DFT results

(100) monoclinic Hf4ScN surface [C2/c] by DFT-r2SCAN => H adsorption energy (r2SCAN) -1.33 eV
(100) monoclinic Zr5O2 surface [C2/c] by DFT-r2SCAN => H adsorption energy (r2SCAN) -1.15 eV
(0001) hexagonal CdTi2N surface [P6_3/mmc] by DFT-r2SCAN => H adsorption energy (r2SCAN) -1.52 eV, OH adsorption energy (r2SCAN) -2.866 eV, ΔE(H*) − ΔE(OH*) computed with r2SCAN 1.35 eV
Cr3Ir7 [C2/m], (11-2) surface by DFT-r2SCAN => H adsorption energy (r2SCAN) -0.778 eV